According to transition-state theory on optB88-vdW//r2SCAN+rVV10 (no better than guessing on published processes), the initial uptake of tricarbonyl(trimethylenemethane)ruthenium after the inhibitor (dimethylamino)trimethylsilane (100 Pa; a full layer wherever it stays) on bare NiSi(010), in the setting Pnma, whose b is the shortest axis versus amorphous SiO2 with 4.1 OH per nm² (precursor supplied at 10 Pa) (remark: r2SCAN+rVV10 missed its lab check on sticking probabilities; first steps on ideal surfaces, not a film's selectivity; one patch of a glass that a learned potential made; the limits are for a further step that takes 1 s or no time; the reference surface relaxed to a lower form; the slab has a lower form; this approach missed its lab check on selectivity; uptake on NiSi(010) may be too low; uptake on SiO2 is rough) has a lower limit of log10 of the uptake rate on NiSi(010) over that on SiO2 at 150 °C of 31.8, a lower limit of log10 of the uptake rate on NiSi(010) over that on SiO2 at 250 °C of 23.6, an upper limit of log10 of the uptake rate on NiSi(010) over that on SiO2 at 150 °C of 36.3 and an upper limit of log10 of the uptake rate on NiSi(010) over that on SiO2 at 250 °C of 31.1.